DFT results

r²SCAN run on HfTiSi in Pnma, No. 62, neutral titanium self-interstitial (Tiᵢ), relative to the pure elements, supercell of 24 atoms finished: formation energy E_f = 4.68 eV
r²SCAN run on B₅P₂As₂Sb in Imm2, No. 44, mercury-on-boron substitution (Hg_B) (next to 2 As and 2 Sb), 1 out of 25 finished: energy of substitution = 3.62 eV
rVV10 run on NiAl₇ in Fm-3m, No. 225, cobalt-on-nickel substitution (Co_Ni), 1 out of 4 (remark: doubtful) finished: DOS near EF (about ±0.4 eV) = 0.459 states/eV per atom
HSE run on Cd₃O₂S in Cc, No. 9, (010) surface, thickness t = 5.7 Å finished: average nearest-neighbor distance ⟨dNN⟩ = 2.184 Å, distance between the top and bottom atomic planes of the slab = 4.976 Å, minimum atomic pair distance r_min = 2.096 Å